{"compound": "Co₂Pt₃PdNi₂", "space_group": "No. 25", "method": "LDA", "near-Fermi-level density of states (DOS, window half-width ≈ 0.2 eV) [states/eV per atom]": 1.502, "degree of spin polarisation around EF [%]": -64.93, "maximum local spin moment [μ_B]": 1.881}
{"compound": "CoNiAl2", "space_group": "P4/mmm", "system": "-1.2% biaxial strain in the (100) plane", "method": "LAK", "near-Fermi-level density of states (DOS, window half-width ≈ 0.2 eV) [states/eV per atom]": 0.573, "mean magnitude of the group velocity on the Fermi surface [10⁵ m/s]": 3.596}
{"compound": "InAlNSb", "space_group": "No. 25", "method": "revPBE", "near-Fermi-level density of states (DOS, window half-width ≈ 0.2 eV) [states/eV per atom]": 0.300}
{"compound": "NiAs-type MoN", "space_group": "P63/mmc", "system": "+6.75% shear strain between [1-100] and [11-20]", "method": "PW91", "near-Fermi-level density of states (DOS, window half-width ≈ 0.2 eV) [states/eV per atom]": 0.516, "mean magnitude of the group velocity on the Fermi surface [10⁵ m/s]": 6.495, "energy relative to the unstrained structure [meV per atom]": 28.07, "shear stress [GPa]": 12.65}
{"compound": "PdPt3Ge2Si2", "space_group": "Pm", "method": "r2SCAN", "near-Fermi-level density of states (DOS, window half-width ≈ 0.2 eV) [states/eV per atom]": 0.246}
{"compound": "CrWN₂", "space_group": "No. 164", "system": "uniaxial strain ε = -1% along [0001]", "method": "PBEsol", "remark": "doubtful", "near-Fermi-level density of states (DOS, window half-width ≈ 0.2 eV) [states/eV per atom]": 0.643, "mean magnitude of the group velocity on the Fermi surface [10⁵ m/s]": 4.575, "energy relative to the unstrained structure [meV per atom]": 2.120, "uniaxial stress σ (positive in tension) [GPa]": -7.404}
{"compound": "LaCuAl3", "space_group": "I4mm", "system": "on the lattice of LaAuAl3", "method": "RPBE", "near-Fermi-level density of states (DOS, window half-width ≈ 0.2 eV) [states/eV per atom]": 0.302}
{"compound": "ZrNb2N3", "space_group": "Immm", "system": "on the lattice of TaNb2N3", "method": "WC", "near-Fermi-level density of states (DOS, window half-width ≈ 0.2 eV) [states/eV per atom]": 0.382}
{"compound": "TaVCrC", "space_group": "P-3m1", "method": "LDA", "near-Fermi-level density of states (DOS, window half-width ≈ 0.2 eV) [states/eV per atom]": 0.738}
{"compound": "In₂Al₂NAs₃", "space_group": "No. 160", "method": "PBEsol", "near-Fermi-level density of states (DOS, window half-width ≈ 0.2 eV) [states/eV per atom]": 0.093}
{"compound": "L12 Fe₃Pt", "method": "vdW-DF-cx", "near-Fermi-level density of states (DOS, window half-width ≈ 0.2 eV) [states/eV per atom]": 1.148, "mean magnitude of the group velocity on the Fermi surface [10⁵ m/s]": 3.191, "degree of spin polarisation around EF [%]": -37.96, "maximum local spin moment [μ_B]": 2.597, "expt.": "ordered moment = 2.7 μB (ordered fcc, for Fe)"}
{"compound": "RuNbN₂", "space_group": "No. 156", "system": "P = 9 GPa", "method": "BLYP", "near-Fermi-level density of states (DOS, window half-width ≈ 0.2 eV) [states/eV per atom]": 0.387, "mean magnitude of the group velocity on the Fermi surface [10⁵ m/s]": 5.311}
{"compound": "C11b niobium disilicide", "space_group": "No. 139", "method": "PBE", "near-Fermi-level density of states (DOS, window half-width ≈ 0.2 eV) [states/eV per atom]": 0.314, "mean magnitude of the group velocity on the Fermi surface [10⁵ m/s]": 6.759}
{"compound": "HfZrC₂", "space_group": "No. 123", "system": "uniaxial strain ε = -3% along [100]", "method": "PBE", "near-Fermi-level density of states (DOS, window half-width ≈ 0.2 eV) [states/eV per atom]": 0.137, "energy relative to the unstrained structure [meV per atom]": 15.58, "uniaxial stress σ (positive in tension) [GPa]": -13.13}
{"compound": "face-centered cubic elemental tantalum", "method": "r2SCAN", "near-Fermi-level density of states (DOS, window half-width ≈ 0.2 eV) [states/eV per atom]": 1.106, "mean magnitude of the group velocity on the Fermi surface [10⁵ m/s]": 5.827}
{"compound": "PtGe (platinum monogermanide)", "space_group": "No. 216", "method": "WC", "near-Fermi-level density of states (DOS, window half-width ≈ 0.2 eV) [states/eV per atom]": 0.440, "mean magnitude of the group velocity on the Fermi surface [10⁵ m/s]": 9.132}
{"compound": "NiB (nickel monoboride)", "space_group": "No. 194", "method": "WC", "near-Fermi-level density of states (DOS, window half-width ≈ 0.2 eV) [states/eV per atom]": 0.549, "mean magnitude of the group velocity on the Fermi surface [10⁵ m/s]": 3.935}
{"compound": "Sn₄As", "space_group": "No. 139", "system": "at the lattice parameters of Bi₄As", "method": "PBE+rVV10L", "near-Fermi-level density of states (DOS, window half-width ≈ 0.2 eV) [states/eV per atom]": 0.604}
{"compound": "ScTiCu₂", "space_group": "No. 123", "method": "PBE+D2", "near-Fermi-level density of states (DOS, window half-width ≈ 0.2 eV) [states/eV per atom]": 1.088, "mean magnitude of the group velocity on the Fermi surface [10⁵ m/s]": 2.433, "degree of spin polarisation around EF [%]": 26.34, "maximum local spin moment [μ_B]": 0.385}
{"compound": "MnFeTe₂", "space_group": "No. 164", "method": "RPBE", "remark": "doubtful", "near-Fermi-level density of states (DOS, window half-width ≈ 0.2 eV) [states/eV per atom]": 1.539, "degree of spin polarisation around EF [%]": -59.44}
{"compound": "Bi", "space_group": "Im-3m", "method": "PBEsol", "near-Fermi-level density of states (DOS, window half-width ≈ 0.2 eV) [states/eV per atom]": 0.643, "mean magnitude of the group velocity on the Fermi surface [10⁵ m/s]": 13.76}
{"compound": "TiWIrCu", "space_group": "P4mm", "method": "RPBE", "near-Fermi-level density of states (DOS, window half-width ≈ 0.2 eV) [states/eV per atom]": 0.799, "mean magnitude of the group velocity on the Fermi surface [10⁵ m/s]": 2.157}
{"compound": "CoRhPt2Cu2", "space_group": "Pmm2", "system": "on the lattice of CoRhNi2Cu2", "method": "PBE", "near-Fermi-level density of states (DOS, window half-width ≈ 0.2 eV) [states/eV per atom]": 1.042, "degree of spin polarisation around EF [%]": -23.83, "maximum local spin moment [μ_B]": 1.641}
{"compound": "rock-salt cadmium(II) telluride", "space_group": "No. 225", "method": "PBEsol", "near-Fermi-level density of states (DOS, window half-width ≈ 0.2 eV) [states/eV per atom]": 0.410, "mean magnitude of the group velocity on the Fermi surface [10⁵ m/s]": 5.736}
{"compound": "MgSnSe₂", "space_group": "No. 123", "method": "PBE", "near-Fermi-level density of states (DOS, window half-width ≈ 0.2 eV) [states/eV per atom]": 0.086, "shear modulus (VRH average) [GPa]": 30.07, "modulus of elasticity (Hill average) [GPa]": 75.77, "elastic constant C11 [GPa]": 91.08, "elastic constant C12 [GPa]": 48.39, "elastic constant C13 [GPa]": 19.22}
{"compound": "ZrNbN₂", "space_group": "No. 123", "method": "PBEsol", "near-Fermi-level density of states (DOS, window half-width ≈ 0.2 eV) [states/eV per atom]": 0.435, "shear modulus (VRH average) [GPa]": 159.5, "modulus of elasticity (Hill average) [GPa]": 406.2, "elastic constant C11 [GPa]": 499.4, "elastic constant C12 [GPa]": 277.4, "elastic constant C13 [GPa]": 120.6}
{"compound": "L12 Fe₃Pd", "space_group": "No. 221", "method": "PBE", "near-Fermi-level density of states (DOS, window half-width ≈ 0.2 eV) [states/eV per atom]": 1.147, "mean magnitude of the group velocity on the Fermi surface [10⁵ m/s]": 3.033, "degree of spin polarisation around EF [%]": -73.33, "maximum local spin moment [μ_B]": 2.729}
{"compound": "Nb₃MoO₆", "space_group": "No. 146", "method": "r²SCAN+rVV10", "near-Fermi-level density of states (DOS, window half-width ≈ 0.2 eV) [states/eV per atom]": 0.605}
{"compound": "LuBiTi₂O₆", "space_group": "No. 123", "method": "r2SCAN", "near-Fermi-level density of states (DOS, window half-width ≈ 0.2 eV) [states/eV per atom]": 0.597}
{"compound": "GeH (germanium monohydride)", "space_group": "No. 131", "method": "PBEsol", "near-Fermi-level density of states (DOS, window half-width ≈ 0.2 eV) [states/eV per atom]": 0.285, "mean magnitude of the group velocity on the Fermi surface [10⁵ m/s]": 11.39}
{"compound": "MoTiTe₄", "space_group": "No. 164", "method": "optB88-vdW", "near-Fermi-level density of states (DOS, window half-width ≈ 0.2 eV) [states/eV per atom]": 0.507}
{"compound": "CdMg2Bi2", "space_group": "P-3m1", "method": "PBE+D3", "near-Fermi-level density of states (DOS, window half-width ≈ 0.2 eV) [states/eV per atom]": 0.288}